Task: estimate the r2SCAN result for AlB₃N₂P₂ [Imm2].
Answer: E_form -0.37 eV/atom

Task: estimate the PBE result for a neutral Se-on-Ga antisite (next to 1 Al, 2 S and 1 Se) in a sheet of AlGa5Se3S3 (36-atom cell) (remark: doubtful).
Answer: electron affinity 5.51 eV

Q: What does PBE give for a Na₂LiSn(10-10) slab [P6₃/mmc] (8.7 Å film)?
A: The near-Fermi-level density of states (DOS, window half-width ≈ 0.2 eV) is 1.004 states/eV per atom.

Task: estimate the PET-MAD-S 1.6 (machine-learned potential) result for a L12-ordered Au₃Cu(111) slab (4.6 Å film).
Answer: specific surface energy 0.91 J/m²

Q: What does r2SCAN give for a WMoGeSi₃(010) slab [Amm2] (9.2 Å film)?
A: The work function is 4.26 eV.

Q: What does PBE give for an Ag₂LiCl₂Br(11-20) slab [P3m1] (3.8 Å film)?
A: The ionization energy is 6.13 eV.

Task: estimate the LDA result for a sheet of CrBr3 [R-3] (2 layers).
Answer: electron affinity 5.05 eV

Q: What does AM05 give for a neutral Ge vacancy in SiGe [R-3m] (52-atom cell)?
A: The calculated HOMO-LUMO energy gap ΔEHL is 0.000 eV.

Task: estimate the PBEsol result for Nb₄C₂PS [P-6m2] (under +2.4% of biaxial strain in the (0001) plane).
Answer: near-Fermi-level density of states (DOS, window half-width ≈ 0.4 eV) 0.396 states/eV per atom

Q: What does PBE give for WC-type NbN?
A: The E_form is -1.18 eV/atom.
Experimentally, NbN (phase not stated) has a formation enthalpy of -56.2 kcal/mol (298 K).

Q: What does PBEsol give for TiWTe8 [P422] (remark: without LO-TO splitting)?
A: The maximum zone-center phonon frequency (no LO-TO splitting) is 242 cm-1.

Task: estimate the LDA result for S on the B site (next to 2 B, 3 Fe and 4 Ni) in FeNiB₂ [Pmn2₁] (1 in 16).
Answer: near-Fermi-level density of states (DOS, window half-width ≈ 0.4 eV) 0.523 states/eV per atom

Q: What does PBE+D3(BJ) give for InTe [P-6m2]?
A: The a is 4.324 Å, the unit cell dimension c is 17.38 Å, the ρ is 5.721 g cm⁻³, the average nearest-neighbor distance is 2.824 Å and the average layer-to-layer distance is 8.691 Å.
Experimentally, InTe (tetragonal, I4/mcm) has a density of 6.29 g/cm³.

Task: estimate the PBE0 result for Sn on the Mo site (site 1 of 2) in MoSSe [P-1] (1 in 8).
Answer: calculated HOMO-LUMO energy gap ΔEHL 0.993 eV

Q: What does r2SCAN+rVV10 give for NiNbO4 [P2/c]?
A: The net magnetization is 0.17 μB per atom.

Task: estimate the PBEsol result for a NaLiCl₂(11-20) slab [R-3m] (9.4 Å film).
Answer: electron affinity 1.70 eV

Q: What does vdW-DF-cx give for a freestanding sheet of SnSi₃H (with Cl for the outermost H)?
A: The ionization energy is 5.90 eV.

Q: What does HSE06 give for a freestanding sheet of PbSb₂Te₄ [R-3m] (2 layers)?
A: The electron affinity is 4.30 eV.

Task: estimate the LDA result for the (110) surface of VN [F-43m] (4.6 Å film).
Answer: near-Fermi-level density of states (DOS, window half-width ≈ 0.2 eV) 0.937 states/eV per atom

Task: estimate the HSE06@PBE result for a sheet of BiSb3Te6.
Answer: ionization energy 5.30 eV

Q: What does rev-vdW-DF2 give for a freestanding sheet of SnO [Pmn2₁] (2 layers)?
A: The electron affinity is 3.27 eV.
In experiments on SnO (P4/nmm), the electron affinity is 3.8 eV (printed film about 4 nm thick, UPS).

Q: What does rev-vdW-DF2 give for Sn substituting for Pt in PtSSe [P3m1] (1 in 9)?
A: The near-Fermi-level density of states (DOS, window half-width ≈ 0.4 eV) is 0.153 states/eV per atom.

Q: What does PBEsol+D3 give for InAl₂P₂As [P3m1]?
A: The electron effective mass m* is 0.34 m0.

Q: What does PBE+D3(BJ) give for a sheet of MoReS4 [Cm] (3 layers)?
A: The work function is 4.41 eV.

Q: What does GFN1-xTB (tight binding) give for a neutral S vacancy (next to 3 W) in NbWS₂Se₂ [P3m1] (24-atom cell)?
A: The near-Fermi-level density of states (DOS, window half-width ≈ 0.4 eV) is 0.562 states/eV per atom.

Q: What does HSEsol give for a freestanding sheet of BSb?
A: The ionization energy is 4.83 eV.

Q: What does PBE give for cinnabar-type HgSe?
A: The calculated VBM–CBM gap is 0.64 eV.
When HgSe (F-43m) is measured, the band gap is 0.0 eV (zero-gap material).

Task: estimate the LDA result for neutral antisite Te on the Se sublattice (next to 3 Mo) in TaMoSe₂Te₂ [P3m1] (24-atom cell, from the pure elements) (remark: doubtful: it includes the strain energy of another functional's geometry).
Answer: defect formation energy 0.33 eV

Task: estimate the r2SCAN result for Zn on the Al site (site 1 of 3) in InAlN₂ [Cm] (1 in 9).
Answer: calculated largest energy gap near the Fermi level 1.184 eV and calculated HOMO-LUMO energy gap ΔEHL 0.000 eV
When Al0.5In0.5N (alloy, wurtzite, P63mc) is measured, the optical gap is 2.56 eV (film, sputtered on sapphire, degenerate n-type 10^20-10^21 cm-3, Burstein-Moss shifted).

Task: estimate the PBEsol result for a ScAlN₂(10-10) slab [R-3m] (4.4 Å film).
Answer: electron affinity 3.29 eV

Task: estimate the HSE06@PBE result for a freestanding sheet of 2H-SnS₂ [P-3m1] (2 layers).
Answer: ionization energy 7.28 eV
In the lab, SnS2 (P-3m1) shows an ionisation energy of 6.44 eV (single crystal, 300 K, slight surface contamination, possible band bending, XPS).

Task: estimate the PBE result for a neutral N vacancy (site 2 of 6) in ScAl₅N₆ [Cm] (36-atom cell, from the pure elements) (remark: doubtful: it includes the strain energy of another functional's geometry).
Answer: defect formation energy 4.42 eV